{"formula": "tetragonal ZnPt(CN)4", "sg": "P42/mcm", "xc": "DFT-r2SCAN", "strain at the best match to Ge(001) that keeps its symmetry [%]": 5.9}